DFT results

| Compound | Space group | System | Functional | Remark | Highest zone-center phonon frequency [cm-1] |
|---|---|---|---|---|---|
| C4Hf2NbW | C2/m, No. 12 | - | SevenNet-0 (machine-learned potential) | without LO-TO splitting | 647 |
| Pd5Si2 | C2/c | - | MACE-MPA-0 (machine-learned potential) | without LO-TO splitting | 361 |
| AlAsBi3Ga3 | Pmm2, No. 25 | - | MACE-MPA-0 (machine-learned potential) | without LO-TO splitting | 274 |
| ordered AlP0.8Sb0.2 | R3m, No. 160 | - | PET-OMat-S (machine-learned potential) | without LO-TO splitting | 443 |
| Ga2LaPt4Zn | R-3m, No. 166 | - | PET-OMat-S (machine-learned potential) | without LO-TO splitting | 229 |
| Zn2In3MnS8 | R-3m | - | SevenNet-l3i5 (machine-learned potential) | without LO-TO splitting | 326 |
| ordered LaLiHf0.5Zr0.5Pt2 | C222, No. 21 | - | GGA-PBEsol | without LO-TO splitting | 443 |
| AgBa2O6Sb | I4/m, No. 87 | - | SevenNet-0+D3(BJ) (machine-learned potential) | without LO-TO splitting | 618 |
| AlFe4 | I4/m, No. 87 | - | PET-OMat-S (machine-learned potential) | without LO-TO splitting | 341 |
| ordered Sn0.5Ge0.5SSe | - | ultrathin sheet | r2SCAN meta-GGA | without LO-TO splitting | 351 |
| Cl6Ni2Pb | P-31m, No. 162 | - | MACE-MPA-0 (machine-learned potential) | without LO-TO splitting | 263 |
| SbScSe3 | - | ultrathin sheet | r2SCAN meta-GGA | without LO-TO splitting | 278 |